monoclinic hafnium oxide in P2_1/c, tantalum–tin defect pair (Ta_Hf–Sn_Hf), net magnetization 0 μB (q = +1), 1 μB (q = 0), metastable geometry for q = 0 by HISS (remark: one charge is never the lowest (negative U)) → configuration-coordinate difference ΔQ between the q = +1 and q = 0 equilibrium geometries 1.74 amu^½ Å, maximum ionic displacement between the +1 and 0 charge states 0.17 Å
wurtzite gallium nitride in P6_3mc, arsenic–arsenic defect pair (As_N–As_N), spin magnetic moments of 1 and 0 μB in charge states +1 and 0, respectively by HSE06 → configuration-coordinate difference ΔQ between the q = +1 and q = 0 equilibrium geometries 2.83 amu^½ Å, maximum ionic displacement between the +1 and 0 charge states 0.16 Å
wurtzite aluminum nitride in P6_3mc, aluminum antisite on the nitrogen site (Al_N), net magnetization 1 μB (q = +3), 0 μB (q = +2), metastable geometry for q = +2 by HSE06 (remark: one charge is never the lowest (negative U)) → configuration-coordinate difference ΔQ between the q = +3 and q = +2 equilibrium geometries 1.74 amu^½ Å, maximum ionic displacement between the +3 and +2 charge states 0.16 Å
4H-silicon carbide in P6_3mc, carbon vacancy defect neighboring a vanadium-for-silicon substitution, on the hexagonal C and hexagonal Si sites, net moment 1 μB at charge 0 and 0 μB at charge -1 by HSE06 (remark: the spin is unsure) → configuration-coordinate difference ΔQ between the q = 0 and q = -1 equilibrium geometries 1.62 amu^½ Å, maximum ionic displacement between the 0 and -1 charge states 0.13 Å